compound & symmetry & functional & remark & result \\
\hline
tetragonal Al3GaPt4Y2 & No. 115 & DFT (r2SCAN) & - & ε″ (interband, 3 eV) 8.8; ε″ (interband, 5 eV) 7.6 \\
hexagonal Nb5Si4 & No. 193 & DFT (r2SCAN) & - & electronic DOS at the Fermi energy 0.44 per eV per atom \\
Ba2Co(SeO3)2Cl2 & Pnnm & r2SCAN+U & - & average spin moment per Co atom including induced moments 3 μB \\
rhombohedral KFrI2 & No. 166 & r2SCAN+rVV10 & - & mn* parallel to the (001) plane 0.34 m0; electron effective mass along c 0.33 m0 \\
monoclinic C14H14CdN2O5S2 & No. 15 & r2SCAN+rVV10 & - & average Bader volume of N 14.2 Å³; average Bader volume of H 5.5 Å³; average Bader volume of Cd 14.7 Å³; average Bader volume of C 9.7 Å³; average Bader volume of O 17.0 Å³; average Bader volume of S 25.5 Å³ \\
CrAg3Au12 & P4/mmm & DFT (r2SCAN) & - & total magnetic moment per atom 0.3 Bohr magnetons per atom \\
rhombohedral Ir3MnCa2 & No. 166 & DFT (r2SCAN) & metallic, and in good metals electrons carry most of the heat & B/G 2.58; longitudinal sound velocity 4.34 km s⁻¹; transverse speed of sound 2.20 km s⁻¹; Debye-averaged speed of sound 2.46 km s⁻¹; characteristic Debye temperature Θ 280 K; glass limit of κ_lat 0.71 W/mK \\
orthorhombic MoBaOF4 & No. 57 & r2SCAN+U shifted to the HSE06 gap & - & theoretical excess of the optical onset over the energy gap 0.25 eV; energy at which direct absorption first reaches 10 per micrometre 1.84 eV; linear absorption coefficient (direct transitions, 589 nm) 13 per μm; ideal PCE at 0.5 μm absorber thickness (direct transitions only) 21.6 % \\
triclinic VSbF10 & No. 2 & r2SCAN+rVV10 & - & average volume per atom 14 Å3/atom \\
anti-Ruddlesden-Popper Ca4Sb2O & No. 139 & r2SCAN+rVV10 shifted to the HSE06 gap & - & theoretical excess of the optical onset over the energy gap 0.30 eV; energy at which direct absorption first reaches 10 per micrometre 2.41 eV; linear absorption coefficient (direct transitions, 589 nm) 5.0 per μm; ideal PCE at 0.5 μm absorber thickness (direct transitions only) 20.8 % \\
triclinic Fe5WP6O24 & No. 1 & r2SCAN+U & - & distance between the nearest phosphorus and oxygen atoms 1.50 angstrom; distance between the nearest iron and oxygen atoms 1.91 angstrom; distance between the nearest tungsten and oxygen atoms 1.91 angstrom \\
ZrIBr2 & Ama2 & r2SCAN+rVV10 & - & ΔE_hull 7 meV atom⁻¹; cohesive energy 4.02 eV/atom; density 4.69 g/cm³; DFT+SOC formation energy -1.413 eV/atom \\